Computed values

| formula | symmetry | system | method | result | measured |
|---|---|---|---|---|---|
| tetragonal Cs₂PbClBr₅ | I4mm | - | GGA-PBEsol | elastic constant C33 16.47 GPa; elastic constant C44 7.30 GPa; Poisson's ratio (Hill average) 0.279; longitudinal speed of sound in a polycrystal 1.990 km/s; transverse speed of sound in a polycrystal 1.102 km/s; elastic Debye temperature 111.6 K | - |
| tetragonal Bi₂AsN | P4/mmm | - | GGA-PBEsol | elastic constant C33 202.8 GPa; elastic constant C44 27.08 GPa; Poisson's ratio (Hill average) 0.279; longitudinal speed of sound in a polycrystal 3.919 km/s; transverse speed of sound in a polycrystal 2.170 km/s; elastic Debye temperature 258.2 K | - |
| trigonal Rb₂SrO₂ | P3̄m1 | - | r²SCAN | elastic constant C33 3.42 GPa; elastic constant C44 0.79 GPa; Poisson's ratio (Hill average) 0.237 | - |
| tetragonal Ca₄AuZn | P4/mmm | - | GGA-PBEsol | elastic constant C33 43.96 GPa; elastic constant C44 17.57 GPa; Drude plasma energy (mean over directions) 4.281 eV; Drude plasma energy (in the basal plane) 4.256 eV; Drude plasma energy (along c) 4.329 eV; resistivity times mean free path, ρλ (mean over directions) 14.68 10⁻¹⁶ Ω m² | - |
| Ti5Pd | P4/mmm | - | r²SCAN | elastic constant C33 152.6 GPa; elastic constant C44 75.54 GPa; Poisson's ratio (Hill average) 0.333; longitudinal speed of sound in a polycrystal 5.771 km/s; transverse speed of sound in a polycrystal 2.886 km/s; elastic Debye temperature 377.0 K | - |
| tetragonal PtRuNi₂Si₂ | P4mm | - | HSE | elastic constant C33 388.1 GPa; elastic constant C44 99.50 GPa; Poisson's ratio (Hill average) 0.371 | - |
| trigonal TiTaNbC₃ | P3̄m1 | - | GGA-PBEsol | elastic constant C33 555.4 GPa; elastic constant C44 244.2 GPa; Poisson's ratio (Hill average) 0.208; longitudinal speed of sound in a polycrystal 8.069 km/s; transverse speed of sound in a polycrystal 4.901 km/s; elastic Debye temperature 733.0 K | - |
| trigonal Ge₂P₂Te₅ | P3̄m1 | - | rVV10 | elastic constant C33 48.76 GPa; elastic constant C44 32.04 GPa; Poisson's ratio (Hill average) 0.231 | - |
| tetragonal Ni₅SiAs | P4/mmm | - | HSE | elastic constant C33 264.0 GPa; elastic constant C44 93.00 GPa; Poisson's ratio (Hill average) 0.344; longitudinal speed of sound in a polycrystal 6.032 km/s; transverse speed of sound in a polycrystal 2.944 km/s; elastic Debye temperature 436.5 K | - |
| NbIr3Si4 | R3 | - | GGA-PBEsol | elastic constant C33 245.3 GPa; elastic constant C44 59.78 GPa; Poisson's ratio (Hill average) 0.322; longitudinal speed of sound in a polycrystal 4.315 km/s; transverse speed of sound in a polycrystal 2.212 km/s; elastic Debye temperature 305.9 K | - |
| rhombohedral magnesium metagermanate (MgGeO₃) | R32 | - | GGA-PBEsol | elastic constant C33 352.1 GPa; elastic constant C44 100.7 GPa; Poisson's ratio (Hill average) 0.265; longitudinal speed of sound in a polycrystal 8.024 km/s; transverse speed of sound in a polycrystal 4.538 km/s; elastic Debye temperature 704.6 K | MgGeO3 (ilmenite structure, R-3): longitudinal speed of sound = 7.97 km/s (polycrystal), transverse speed of sound = 4.21 km/s (polycrystal) |
| hexagonal MgPd₂Cd₃ | P6/mmm | - | GGA-PBEsol | elastic constant C33 189.3 GPa; elastic constant C44 35.64 GPa; Poisson's ratio (Hill average) 0.365; longitudinal speed of sound in a polycrystal 3.941 km/s; transverse speed of sound in a polycrystal 1.816 km/s; elastic Debye temperature 225.9 K | - |
| tetragonal TiVAs | P4/nmm | - | GGA-PBEsol | elastic constant C33 237.4 GPa; elastic constant C44 68.42 GPa; Drude plasma energy (mean over directions) 3.061 eV; Drude plasma energy (in the basal plane) 3.430 eV; Drude plasma energy (along c) 2.141 eV; resistivity times mean free path, ρλ (mean over directions) 18.75 10⁻¹⁶ Ω m² | - |
| hexagonal MgMoN₂ | P6₃/mmc | at a pressure of 12 GPa | GGA-PBEsol | elastic constant C33 606.3 GPa; elastic constant C44 215.6 GPa; Poisson's ratio (Hill average) 0.212; longitudinal speed of sound in a polycrystal 9.566 km/s; transverse speed of sound in a polycrystal 5.786 km/s; elastic Debye temperature 909.8 K | - |
| trigonal Sn₃S₅Te | P31m | - | rVV10 | elastic constant C33 29.57 GPa; elastic constant C44 9.15 GPa; Poisson's ratio (Hill average) 0.278 | - |
| tetragonal Hf₅Hg | P4/mmm | - | GGA-PBEsol | elastic constant C33 156.0 GPa; elastic constant C44 70.28 GPa; Poisson's ratio (Hill average) 0.306; longitudinal speed of sound in a polycrystal 3.520 km/s; transverse speed of sound in a polycrystal 1.861 km/s; elastic Debye temperature 223.8 K | - |